Computed values

## Cu3AuZn3 [P-1]
r²SCAN results
computed band-gap energy: 0.00 eV

## hexagonal CaGa<sub>2</sub>P<sub>2</sub> [P6<sub>3</sub>/mmc, no. 194]
GW (G0W0 from r2SCAN) results
computed band-gap energy: 1.02 eV

## TlErMgBr6 [P-31c]
r2SCAN+rVV10 results
remark: 4f levels left out
computed band-gap energy: 4.09 eV

## trigonal PbBiOsO<sub>6</sub> [P-31c, no. 163]
HSE06 results
computed band-gap energy: 0.00 eV

## orthorhombic HgCdSe<sub>2</sub> [Pmn2<sub>1</sub>, no. 31]
GW (G0W0 from HSE06) results
computed band-gap energy: 0.84 eV

## tetragonal Zr<sub>2</sub>TiNi<sub>4</sub>Sb<sub>4</sub> [I-42m, no. 121]
HSE06 results
computed band-gap energy: 0.70 eV

## rhombohedral Ra<sub>4</sub>GdIr<sub>3</sub>O<sub>12</sub> [R-3m, no. 166]
r²SCAN results
computed band-gap energy: 0.00 eV

## CaMgAu4 [P6/mmm]
HSE06 results
computed band-gap energy: 0.00 eV